{"compound": "α-Al2O3", "space_group": "No. 167", "system": "Fe interstitial defect, q = +3, S = 1/2, n_def = 1 × 10²⁰ cm⁻³, no scattering by free electrons or holes", "method": "PBEsol (partly with r2SCAN force constants) + T-matrix and Boltzmann transport", "remark": "the same calculation in r2SCAN missed its lab check on dopants that give free carriers; the defect's scattering is probably a little low; leaves out scattering by the defect's spin or reorientation; sensitive to a small gap between the defect's levels", "defect contribution to the mean phonon scattering rate at 2 THz [ns⁻¹]": 3.2, "defect contribution to the mean phonon scattering rate at 3 THz [ns⁻¹]": 17, "defect contribution to the mean phonon scattering rate at 4 THz [ns⁻¹]": 58, "defect contribution to the mean phonon scattering rate at 6 THz [ns⁻¹]": 300, "defect contribution to the mean phonon scattering rate at 8 THz [ns⁻¹]": 220, "defect contribution to the mean phonon scattering rate at 12 THz [ns⁻¹]": 240}
{"compound": "ZnInGaO4", "space_group": "R3m", "system": "Br on O's site, ordered model, (1 Ga + 3 Zn)-coordinated O site, charge +1, no free-carrier scattering, 1e20 defects/cm³", "method": "r2SCAN + T-matrix and Boltzmann transport", "remark": "this method missed its lab check on dopants that give free carriers; the defect's scattering is probably a little low; the real, disordered material conducts heat much less well", "defect contribution to the mean phonon scattering rate at 0.5 THz [ns⁻¹]": 0.011, "defect contribution to the mean phonon scattering rate at 1 THz [ns⁻¹]": 0.31, "defect contribution to the mean phonon scattering rate at 1.5 THz [ns⁻¹]": 4.6, "defect contribution to the mean phonon scattering rate at 2 THz [ns⁻¹]": 120, "defect contribution to the mean phonon scattering rate at 3 THz [ns⁻¹]": 63, "defect contribution to the mean phonon scattering rate at 4 THz [ns⁻¹]": 77}
{"compound": "monoclinic Ga2O3", "system": "Ba on the Ga site, tetrahedral Ga position, defect charge -1, defect conc. 1E20/cm³, carrier–phonon scattering omitted", "method": "r2SCAN + T-matrix and Boltzmann transport", "remark": "this method missed its lab check on dopants that give free carriers; the defect's scattering is probably a little low; the longest shear waves are probably too slow", "defect contribution to the mean phonon scattering rate at 1 THz [ns⁻¹]": 4.1}
{"compound": "AlN", "system": "Co on the Al site, 1E20 defects/cc, defect charge +2, free-carrier scattering off", "method": "r2SCAN + T-matrix and Boltzmann transport", "remark": "this method missed its lab check on dopants that give free carriers; the defect's scattering is probably a little low", "defect contribution to the mean phonon scattering rate at 2 THz [ns⁻¹]": 0.32, "defect contribution to the mean phonon scattering rate at 3 THz [ns⁻¹]": 2.0, "defect contribution to the mean phonon scattering rate at 4 THz [ns⁻¹]": 8.7, "defect contribution to the mean phonon scattering rate at 6 THz [ns⁻¹]": 130, "defect contribution to the mean phonon scattering rate at 8 THz [ns⁻¹]": 100, "defect contribution to the mean phonon scattering rate at 12 THz [ns⁻¹]": 150}
{"compound": "BN", "space_group": "F-43m", "system": "interstitial Al, charge +1, no free-carrier scattering, 1e20 defects/cm³", "method": "HSE06 (partly with r2SCAN force constants) + T-matrix and Boltzmann transport", "remark": "the same calculation in r2SCAN missed its lab check on dopants that give free carriers; the defect's scattering is probably a little low; from a small supercell, whose images affect the defect strongly", "defect contribution to the mean phonon scattering rate at 3 THz [ns⁻¹]": 4.2, "defect contribution to the mean phonon scattering rate at 4 THz [ns⁻¹]": 22, "defect contribution to the mean phonon scattering rate at 6 THz [ns⁻¹]": 500, "defect contribution to the mean phonon scattering rate at 8 THz [ns⁻¹]": 310, "defect contribution to the mean phonon scattering rate at 12 THz [ns⁻¹]": 330, "defect contribution to the mean phonon scattering rate at 16 THz [ns⁻¹]": 240}
{"compound": "zinc-blende AlAs", "space_group": "F-43m", "system": "Cr on Al's site, charge -1, 4 unpaired electrons, no free-carrier scattering, 1e20 defects/cm³", "method": "r2SCAN + T-matrix and Boltzmann transport", "remark": "this method missed its lab check on dopants that give free carriers; the defect's scattering is probably a little low; leaves out scattering by the defect's spin or reorientation", "defect contribution to the mean phonon scattering rate at 0.5 THz [ns⁻¹]": 0.40, "defect contribution to the mean phonon scattering rate at 1 THz [ns⁻¹]": 14, "defect contribution to the mean phonon scattering rate at 1.5 THz [ns⁻¹]": 210, "defect contribution to the mean phonon scattering rate at 2 THz [ns⁻¹]": 200, "defect contribution to the mean phonon scattering rate at 3 THz [ns⁻¹]": 84, "defect contribution to the mean phonon scattering rate at 4 THz [ns⁻¹]": 71}
{"compound": "zinc-blende GeSi", "system": "Fe on the Si site, ordered configuration, -2 charge state, 4 unpaired spins, carrier scattering excluded, defect density 1e20 cm⁻³", "method": "PBEsol (partly with r2SCAN force constants) + T-matrix and Boltzmann transport", "remark": "the same calculation in r2SCAN missed its lab check on dopants that give free carriers; leaves out scattering by the defect's spin or reorientation; the real, disordered material conducts heat much less well; sensitive to a small gap between the defect's levels", "defect contribution to the mean phonon scattering rate at 0.5 THz [ns⁻¹]": 0.051, "defect contribution to the mean phonon scattering rate at 1 THz [ns⁻¹]": 1.1, "defect contribution to the mean phonon scattering rate at 1.5 THz [ns⁻¹]": 25, "defect contribution to the mean phonon scattering rate at 2 THz [ns⁻¹]": 150, "defect contribution to the mean phonon scattering rate at 3 THz [ns⁻¹]": 86, "defect contribution to the mean phonon scattering rate at 4 THz [ns⁻¹]": 80}
{"compound": "cubic diamond (C)", "system": "substitutional Co, 1 × 10^20 defects per cm^3, each with charge -2 and 3 unpaired electrons, no phonon scattering by free carriers", "method": "HSE06 (partly with r2SCAN force constants) + T-matrix and Boltzmann transport", "remark": "the same calculation in r2SCAN missed its lab check on dopants that give free carriers; leaves out scattering by the defect's spin or reorientation; from a small supercell, whose images affect the defect strongly", "defect contribution to the mean phonon scattering rate at 4 THz [ns⁻¹]": 1.2, "defect contribution to the mean phonon scattering rate at 6 THz [ns⁻¹]": 15, "defect contribution to the mean phonon scattering rate at 8 THz [ns⁻¹]": 550, "defect contribution to the mean phonon scattering rate at 12 THz [ns⁻¹]": 81, "defect contribution to the mean phonon scattering rate at 16 THz [ns⁻¹]": 130, "defect contribution to the mean phonon scattering rate at 24 THz [ns⁻¹]": 120}
{"compound": "InAs", "system": "Al interstitial defect, 1E20 defects/cc, defect charge +3, free-carrier scattering off", "method": "HSE06 (partly with r2SCAN force constants) + T-matrix and Boltzmann transport", "remark": "the same calculation in r2SCAN missed its lab check on dopants that give free carriers; the defect's scattering is probably a little low", "defect contribution to the mean phonon scattering rate at 0.5 THz [ns⁻¹]": 0.036, "defect contribution to the mean phonon scattering rate at 1 THz [ns⁻¹]": 2.7, "defect contribution to the mean phonon scattering rate at 1.5 THz [ns⁻¹]": 77, "defect contribution to the mean phonon scattering rate at 2 THz [ns⁻¹]": 66}
{"compound": "Si", "system": "substitutional I, q = +2, S = 1/2, n_def = 1 × 10²⁰ cm⁻³, no scattering by free electrons or holes", "method": "r2SCAN + T-matrix and Boltzmann transport", "remark": "this method missed its lab check on dopants that give free carriers; leaves out scattering by the defect's spin or reorientation", "defect contribution to the mean phonon scattering rate at 1 THz [ns⁻¹]": 1.0, "defect contribution to the mean phonon scattering rate at 1.5 THz [ns⁻¹]": 9.6, "defect contribution to the mean phonon scattering rate at 2 THz [ns⁻¹]": 260, "defect contribution to the mean phonon scattering rate at 3 THz [ns⁻¹]": 160, "defect contribution to the mean phonon scattering rate at 4 THz [ns⁻¹]": 170, "defect contribution to the mean phonon scattering rate at 6 THz [ns⁻¹]": 120}
{"compound": "cubic BAs", "space_group": "F-43m", "system": "interstitial P, charge +1, no free-carrier scattering, 1e20 defects/cm³", "method": "PBEsol (partly with r2SCAN force constants) + T-matrix and Boltzmann transport", "remark": "the same calculation in r2SCAN missed its lab check on dopants that give free carriers; from a small supercell, whose images affect the defect strongly", "defect contribution to the mean phonon scattering rate at 1.5 THz [ns⁻¹]": 69, "defect contribution to the mean phonon scattering rate at 2 THz [ns⁻¹]": 270, "defect contribution to the mean phonon scattering rate at 3 THz [ns⁻¹]": 42, "defect contribution to the mean phonon scattering rate at 4 THz [ns⁻¹]": 120, "defect contribution to the mean phonon scattering rate at 6 THz [ns⁻¹]": 80, "defect contribution to the mean phonon scattering rate at 8 THz [ns⁻¹]": 72}
{"compound": "cubic AlP", "system": "F interstitial defect, 1E20 defects/cc, defect charge -1, free-carrier scattering off", "method": "r2SCAN + T-matrix and Boltzmann transport", "remark": "this method missed its lab check on dopants that give free carriers; the defect's scattering is probably a little low; rough, as an atom is too loosely held to be harmonic", "defect contribution to the mean phonon scattering rate at 1 THz [ns⁻¹]": 0.27, "defect contribution to the mean phonon scattering rate at 1.5 THz [ns⁻¹]": 5.9, "defect contribution to the mean phonon scattering rate at 2 THz [ns⁻¹]": 37, "defect contribution to the mean phonon scattering rate at 3 THz [ns⁻¹]": 87, "defect contribution to the mean phonon scattering rate at 4 THz [ns⁻¹]": 110, "defect contribution to the mean phonon scattering rate at 6 THz [ns⁻¹]": 84}